amorphous C18H28N6Si48 (1.951 g/cm3) was studied in r2SCAN+rVV10 (remark: a learned potential made the glass; the alloy has partly unmixed; this method failed its lab check; its conductivities tend to be low), where its Allen-Feldman thermal conductivity at 300 K equals 0.518 W/(m K) and its thermal diffusivity at 300 K equals 0.311 mm²/s.
Within HSE06, Ag on Hf's site in amorphous HfSiO4 (remark: this method failed its lab check; a learned potential made the glass) is found to have a standard deviation over sites of the transition level above valence band (0/-1) of 0.36 eV, a standard deviation over sites of the transition level above valence band (-1/-2) of 0.41 eV, a standard deviation over sites of the transition level above valence band (-2/-3) of 0.59 eV, a standard deviation over sites of the transition level above valence band (0/-2) of 0.28 eV and a standard deviation over sites of the transition level above valence band (-1/-3) of 0.29 eV.
Within r2SCAN+rVV10, amorphous Bi57Si31Zn12 oxide (remark: a learned potential made the glass) is found to have a density of 6.615 g/cm³, a Young's modulus of 57.115 GPa, a mean coordination of the cations of 4.806, a mean bond length of 2.102 Å and a formation energy of -1.944 eV/atom.
Within r2SCAN+rVV10, amorphous In67Mg19W14 oxide (remark: a learned potential made the glass) is found to have a mean Born charge (In) of 3.31 e, a mean Born charge (Mg) of 2.15 e, a mean Born charge (O) of -2.12 e and a mean Born charge (W) of 5.67 e.